Within optB88-vdW, a P-on-S substitution (P(S)) (site 4 of 4) in 6R-tantalum disulfide (1 in every 16 substituted) is found to have a density of states within about 0.4 eV of the Fermi level of 0.514 states/eV per atom. Within r2SCAN, a Sb-on-Te substitution (Sb(Te)) (site 1 of 8) in monoclinic ordered W0.25Mo0.75Te2 [Pm] (1 in every 16 substituted) is found to have a density of states within about 0.4 eV of the Fermi level of 0.301 states/eV per atom.